Calculated properties

- cleavage of the Ge–O bond in Ge(OH)3-OH by aqueous HF2⁻, 1 M etchant, 3 more waters treated explicitly, associative channel: ωB97M-V/SMD//B3LYP-D4 (remark: this method missed its lab check) G(reactant complex) − G(separated reactants) at 25 °C 10.2 kJ/mol, ΔG‡(TS1) vs. separated reactants (Ge–F formation, 25 °C) 26.3 kJ/mol, free energy of intermediate 1 (adduct) at 25 °C with respect to the separated reactants 8.4 kJ/mol, Gibbs energy ΔG at 25 °C of transition state 2 (2 hydrogen transfers) referenced to infinitely separated reactants 22.1 kJ/mol, free energy of intermediate 2 (an adduct) with respect to the isolated reactants at 25 °C 12.2 kJ/mol, free energy of the third transition state (Ge-O bond breaking) with respect to the isolated reactants at 25 °C 22.9 kJ/mol
- the aqueous cleavage of the Si-O bond of Si(OSiH3)F2-OSiH3 (a cluster model of SiO2) by water (helped by H3PO4), 3 further explicit waters, etchant at 1 mol/L, associative path: PBE0-D3(BJ)/SMD//B3LYP-D4 (remark: this method missed its lab check) G(reactant complex) − G(separated reactants) at 25 °C 21.4 kJ/mol, ΔG‡(TS1) vs. separated reactants (Si–O formation, 25 °C) 50.0 kJ/mol, free energy of intermediate 1 (adduct) at 25 °C with respect to the separated reactants 44.5 kJ/mol, free energy of intermediate 2 (an adduct) with respect to the isolated reactants at 25 °C 44.4 kJ/mol, Gibbs energy of the third reaction intermediate (adduct) minus the summed Gibbs energies of the individual reactants at 25 °C 53.4 kJ/mol, relative Gibbs energy of the post-reaction complex (25 °C, separated reactants as zero) 31.4 kJ/mol
- aqueous cleavage of the Si-O bond of Si(CH(CH3)2)(OH)2-OSiH3 (a cluster model of a low-k film or a silane's monolayer) by F⁻, 1 M etchant, 3 more waters treated explicitly, associative channel: PBE0-D3(BJ)/SMD//B3LYP-D4 (remark: this method missed its lab check) G(reactant complex) − G(separated reactants) at 25 °C 16.2 kJ/mol, ΔG‡(TS1) vs. separated reactants (Si–F formation, 25 °C) 58.3 kJ/mol, free energy of the adduct intermediate relative to the isolated reactants at 25 °C 56.6 kJ/mol, ΔG of TS2 vs. separated reactants (Si–O cleavage, 25 °C) 76.1 kJ/mol, relative Gibbs energy of the post-reaction complex (25 °C, separated reactants as zero) 31.8 kJ/mol
- rupture of the Zr–N bond of ZrF3-NHZr(OH)3 (a molecular model of the oxidised surface of zirconium nitride) by the OH⁻ anion in water, extra explicit H2O: 3, etchant: 1 mol/L, reaction type: hydrolysis: ωB97M-V/SMD//B3LYP-D4 (remark: this method missed its lab check; includes the metal's uptake of water; the metal may hold too few waters; forms with a further bridge, which can be much lower, were left out) G(reactant complex) − G(separated reactants) at 25 °C -192.1 kJ/mol, Gibbs free energy of activation for Zr–N bond cleavage at 25 °C relative to the separated reactants -147.9 kJ/mol, relative Gibbs energy of the post-reaction complex (25 °C, separated reactants as zero) -249.5 kJ/mol